At the r2SCAN+rVV10 level, Fm-3m YH₂ (111) on top of P2₁/c Ba₃P₁₄ (10-1) (remark: this method failed a lab check: work of separation) shows a work of separation of 0.53 J m-2.
At the r2SCAN+rVV10 level, I-42d AgGaTe₂ (101) on top of Pna2₁ MgGeN₂ (010) shows a work of separation of 1.06 J m-2, a shortest nearest-neighbour distance across the interface of 1.93 Å and an interfacial dipole of 0.62 eV.
At the r2SCAN+rVV10 level, Cmcm ScGe₂ (010) on top of P-6m2 WC (10-10) shows a work of separation of 3.21 J m-2, a shortest nearest-neighbour distance across the interface of 1.97 Å and a Φ(ScGe₂) − Φ(WC) of -0.42 eV.
At the r2SCAN+rVV10 level, Pnma NiGe(001) on P-62m TaN(10-11) shows a work of separation of 2.40 J m-2, a shortest nearest-neighbour distance across the interface of 1.90 Å and a Φ(NiGe) − Φ(TaN) of 0.38 eV.